Calculated properties

## VZnAgO4, (100) thin film, ~8 Å thick, outermost O replaced by Se
HISS results
calculated minimum direct band gap: 2.715 eV

## Co3Tl2O8 (C2/m)
r2SCAN+rVV10 results
density of states within about 0.4 eV of the Fermi energy: 0.548 states/eV per atom
spin polarization near EF: -40.17 %
largest single-site spin moment (m_max): 0.316 Bohr magnetons

## Ni3Co2Fe3 (P4mm, #99), Mn_{Fe} (site 1 of 3), 8.33% Mn doping
PBEsol results
remark: doubtful
cell parameter a: 2.455 Å
length of lattice vector c: 14.10 Å
⟨dNN⟩ (dopant site, 12-fold coordination): 2.475 Å
relative variation of the volume per atom: -0.567 %

## GaMnGe (I4/mmm, #139), neutral Mn_{i}, 30-site supercell
r2SCAN results
density of states within about 0.4 eV of the Fermi energy: 0.440 states/eV per atom
spin polarization near EF: -7.43 %
net spin magnetisation per cell: 32.75 Bohr magnetons
largest single-site spin moment (m_max): 3.219 Bohr magnetons

## ordered Sr0.5Ca0.5IrIn4 (Pmm2, #25)
PET-MAD-S 1.6 (machine-learned potential) results
Hill-averaged shear modulus GH: 37.65 GPa
VRH-averaged elastic modulus E: 95.11 GPa
highest phonon frequency at q = 0 for the cell used in the calculation: 237.4 cm^-1
alloy formation enthalpy from the Pmma parent compounds SrIrIn4 and CaIrIn4: 0.805 meV per atom
polycrystalline Poisson's ratio ν (Hill average): 0.263
polycrystalline longitudinal sound velocity: 3.741 km/s

## PdHf2Sb3 (P-4m2, #115), Pt_{Pd}, 1 out of 4
r2SCAN results
density of states within about 0.4 eV of the Fermi energy: 0.483 states/eV per atom

## Ga2S2Se (I41md, #109)
LDA results
calculated widest DOS gap near the Fermi level EF: 2.184 eV
calculated HOMO-LUMO gap: 2.184 eV

## Ag15Pd (P-6m2, #187)
rMS-RPBEl results
density of states within about 0.4 eV of the Fermi energy: 0.312 states/eV per atom

## Bi4Ga4CdS (Cm, #8), neutral Li_{i}, 30-site supercell, all Δμ = 0 relative to the elemental phases
LDA results
remark: doubtful: it includes the strain energy of another functional's geometry
E_form: -0.7 eV

## Sc3SiSe2 (C2/c, #15), (010) face, 5.7 Å thin film
TM results
density of states within about 0.2 eV of the Fermi energy: 0.585 states/eV per atom

## Al3RhMg2 (P63/mmc, #194), (10-10) face, 9.1 Å thin film
PBEsol results
calculated energy gap: 0.0 eV

## WSTe (P63mc, #186), 2D sheet, thickness of 2 layers
r2SCAN results
remark: doubtful
ionization potential (IP): 3.1 eV

## Ba5Sr3Ca2Zn2 (Imm2)
r2SCAN+SOC results
mean atomic volume: 48 Å³/atom

## AlCuMg2 (P4mm, #99)
MACE-MPA-0 (machine-learned potential) results
wavenumber of the lowest-lying optical phonon at the Brillouin zone centre (negative if imaginary): 118.8 cm^-1

## CoAg (P-3m1), (10-10) surface, 4.7 Å film
r2SCAN+rVV10 results
density of states within about 0.2 eV of the Fermi energy: 0.602 states/eV per atom
spin polarization near EF: -49.42 %
largest single-site spin moment (m_max): 2.061 Bohr magnetons

## TlAsTe2 (R3m), neutral Te-on-Tl antisite, 28-atom cell, from the pure elements
r2SCAN results
E_form: 1.1 eV

## digallium pentatelluride (Ga2Te5) (C2/m, #12), 2D sheet, thickness of 2 layers
rVV10 results
conduction band minimum below the vacuum level: 4.4 eV

## MoTa4 (R-3m, #166), (0001) face, 9.4 Å thin film
r2SCAN results
surface formation energy: 3.5 J/m^2

## SnRh2Cr (I4/mmm, #139), neutral Rh_{Sn}, 32-site supercell, all Δμ = 0 relative to the elemental phases
r2SCAN results
E_form: 2.0 eV

## NbCoSi (P4/nmm)
MACE-MPA-0 (machine-learned potential) results
formation energy: -0.7 eV atom⁻¹

## PdRuLa2 (Fm-3m, #225), (110) face, 5.0 Å thin film
PET-OMat-S (machine-learned potential) results
surface formation energy: 0.6 J/m^2

## americium(III) oxychloride (AmOCl) (P4/nmm, #129), (101) face, 10.2 Å thin film
HSE06 results
ionization potential (IP): 5.6 eV

## Zn2V9Si16 (P1, #1), two dopants in close proximity
PET-OMat-S (machine-learned potential) results
defect–defect interaction energy (negative if attractive): -0.041 eV

## InK4Br2Cl3 (C2/m, #12)
r2SCAN results
mean atomic volume: 33 Å³/atom